First-principles data

S substituting for Co at the Σ9 (221)[1-10] symmetric tilt grain boundary in fluorite CoSi2, solute on the Co site 0.6 Å away from the interface plane, boundary area of 1.27 nm² per solute atom
functional: DFT-r2SCAN
remark: not checked against measurements
segregation energy from a substitutional site in bulk CoSi2 (negative if bound): 0.12 eV

atom of molybdenum in place of silicon at the coincidence boundary between the Si-terminated (111) face of CoSi2 and (0001)-oriented β-Si3N4, area per solute 0.49 nm², supercell with 4:1 surface cells, rotation angle 0°, in-plane strains in Si3N4 of -1.2% and -1.2%
functional: DFT-PBEsol
remark: not checked against measurements; an idealized interface, with no sites tried inside the Si3N4; depends on the coverage, as the cell is narrow
segregation energy from a substitutional site in bulk CoSi2 (negative if bound) (most stable site): -0.11 eV